DFT results

hydroxyl-covered anatase TiO2(001) with a terminal OH density of 4.7 × 10¹⁴ cm⁻², Ga atom (in C2H6Ga; bonded to 2 C, and to 2 O of the surface) of the adsorbed product of the step O-H* + GaMe3 → O-GaMe2* + CH4, surface coverage 0.78 nm⁻² | r2SCAN+rVV10 (remark: the real surface's full reconstruction is left out; the product may have lower forms) | min. Ga-C bond distance 1.94 angstrom | distance from Ga to its farthest bonded C neighbor 1.95 angstrom | closest Ga–O contact distance to the surface 1.97 angstrom | maximum Ga–O bond distance to the substrate 2.05 angstrom | Δz above the uppermost heavy atom of the adsorbate-free surface 1.2 angstrom